When Cu(hfac)(cod) adsorbed on Al-terminated θ-CuAl2(001) precovered with 13.7 H per nm² (1.83 nm² cell, cod: 1,5-cyclooctadiene, hfac: hexafluoroacetylacetonate) is calculated with rev-vdW-DF2 (remark: the surface itself rearranges; the layer rearranges into a higher form than its reference, and a lower one may exist; an adsorbed state may be short-lived; it may split as it lands; may include a further rebuilding of the surface), the d_min(Cu–Al), adsorbate Cu to surface Al is 3.00 angstrom, the d_min(O–Al), adsorbate O to surface Al is 1.76 angstrom, the d_min(C–Al), adsorbate C to surface Al is 2.13 angstrom, the maximum Cu–C bond distance in the adsorbate is 2.28 angstrom, the max. C-C bond length (adsorbate) is 1.55 angstrom and the internal Cu-O bond length of the adsorbate is 2.07 angstrom.